When Mg on Ga's site next to Zn on Ga's site in wurtzite GaN (space group P63mc) (charge -1, spin 1/2, about C1 symmetry, nucleus: Ga with 4 N at 1.94 to 1.96 Å, 4.86 Å from the atom with the most spin) is calculated with DFT-HSE06 (remark: the isotropic part lacks core polarization), the ⁶⁹Ga isotropic hyperfine coupling is -17.0 MHz and the ⁶⁹Ga anisotropic hyperfine parameter b (A∥ = a + 2b) is 3.80 MHz.